DFT results

r2SCAN+rVV10 gives the reaction PHC(CH3)3* → PH* + H* + CH2C(CH3)2(g) (β-hydride elimination; the group's β H atom goes to a surface As atom that is bonded to its site) at two bonded surface atoms (Al-PHC(CH3)3 and As-H) on otherwise unpassivated AlAs(110) surface (1.36 nm² surface cell) a H–As distance for the bond formed in the reaction, in the product of 1.51 Å.

DFT-HSE06 gives a Nb atom occupying a Zr lattice site next to a Cl atom occupying an O lattice site in m-zirconia (charge +1, spin 1/2, on the O site with 3 Zr at a mean 2.09 Å, about C1 symmetry, nucleus: Zr with 7 O at 2.04 to 2.26 Å, 3.35 Å from the atom with the most spin) (remark: hardly checked against measurements for such a metal; the isotropic part is numerically unsure by about 3 MHz; the isotropic part lacks core polarization) an isotropic hyperfine parameter a for zirconium-91 of -11.9 MHz.

RPBE//rev-vdW-DF2 predicts that the reaction SiH3N(CH3)2* → N(CH3)2* + SiH3* on Si-terminated CoSi2(111) precovered with 3.6 N(CH3)2 per nm² (surface cell area 1.12 nm²) (remark: the barrier may be too high, as the path starts above the reactants' lowest state; the layer rearranges into a higher form than its reference, and a lower one may exist; the path may rise further; a lower path may have been missed; only an estimate, as no saddle converged) has a transition-state energy referenced to the vapour-phase reactant of 2.90 eV.

DFT-r2SCAN gives an In atom (neighbours O at 2.05, 2.10, 2.15 and 2.20 Å; H at 2.01 Å; nearest metal Zn at 2.97 Å; 2.01 Å from the defect) at an O vacancy holding one H (charge 0; as H on metal; the missing O was bonded to 1 In and 2 Zn; nearest metals Zn at 1.5 Å, Zn at 2.2 Å, In at 2.3 Å, Ga at 3.0 Å and Zn at 3.4 Å) in low-density a-InGaZnO4 (ρ = 5.53 g/cm³) (remark: a learned potential made the glass; it may ionize in a larger cell; this form is never the stable one in HSE06) a l = 0 component of the spin population in the atom's PAW augmentation sphere of 0.020 electrons, a p-projected spin density integrated over the atomic PAW sphere of 0.023 electrons and a spin-up minus spin-down d occupation in the atom's PAW sphere of 0.008 electrons.